According to r2SCAN, CuNi in R-3m, No. 166 has a formation energy of 0.03 eV per atom.
According to PET-MAD-S 1.6 (machine-learned potential), AlPt2Y in R-3m, No. 166 has a formation energy of -1.23 eV per atom.
At the rSCAN level, TaMoAu in Cmmm (remark: doubtful: it includes the strain energy of another functional's geometry) shows a formation energy of -0.04 eV per atom.
At the SevenNet-0 (machine-learned potential) level, silver indium telluride (AgInTe2) in I-42d, No. 122 shows a formation energy of -0.31 eV per atom. Measurements on it find a formation enthalpy of -123 kJ/mol.
According to HSE06, ordered Ba0.75Sr0.25O in Pm-3m, No. 221 has a formation energy of -2.57 eV per atom.
According to MS-PBEl, Pb4CdSTe4 in R-3m (remark: doubtful: it includes the strain energy of another functional's geometry) has a formation energy of -0.36 eV per atom.
According to SevenNet-0 (machine-learned potential), InLi5F8 in I-4m2, No. 119 has a formation energy of -2.77 eV per atom.
At the PBEsol level, HfAsSb in P4/nmm, No. 129 shows a formation energy of -0.45 eV per atom.
At the LDA level, Al7PAs6 in R3m, No. 160 (remark: doubtful: it includes the strain energy of another functional's geometry) shows a formation energy of -0.48 eV per atom.
According to HSE06, Al4Au3Pt3Ca2 in Cmmm, No. 65 has a formation energy of -0.84 eV per atom.
At the vdW-DF3-opt2 level, CuAuSn in I4/mmm shows a formation energy of -0.09 eV per atom.
At the r2SCAN+rVV10 level, Ti2Hf3SSe9 in P3m1, No. 156 shows a formation energy of -1.47 eV per atom.
At the r2SCAN level, InZrSeS in R3m, No. 160 shows a formation energy of -1.22 eV per atom.
At the SCAN level, TiZrSi in P4/nmm, No. 129 (remark: doubtful: it includes the strain energy of another functional's geometry) shows a formation energy of -0.81 eV per atom.
At the PBEsol level, PdBe2O4 in Cmmm, No. 65 shows a formation energy of -1.36 eV per atom.
At the SOGGA level, Ga2MgS3Se in P1, No. 1 shows a formation energy of -0.84 eV per atom.
At the HSE06 level, Mo2WB6 in R-3m shows a formation energy of -0.21 eV per atom.
At the HSE06 level, lithium hexafluorogermanate (Li2GeF6) in P-31m, No. 162 (remark: doubtful: it includes the strain energy of another functional's geometry) shows a formation energy of -2.84 eV per atom.
According to r2SCAN, K2TeS3 in Cc has a formation energy of -0.90 eV per atom.
At the PET-OMat-S (machine-learned potential) level, HfZr4TiSn2 in C2/m shows a formation energy of -0.32 eV per atom.
According to HSE06, K3ClBr2 in P-3m1, No. 164 has a formation energy of -1.97 eV per atom.
At the r2SCAN+D3(BJ)-ATM level, ordered Mg0.25Zn0.75Se in Pm, No. 6 (remark: doubtful: it includes the strain energy of another functional's geometry) shows a formation energy of -0.98 eV per atom.
At the r2SCAN+SOC level, La2SrSe3 in P-3m1, No. 164 shows a formation energy of -2.28 eV per atom.
According to PET-MAD-S 1.6 (machine-learned potential), In3As2Sb in Imm2 has a formation energy of -0.32 eV per atom.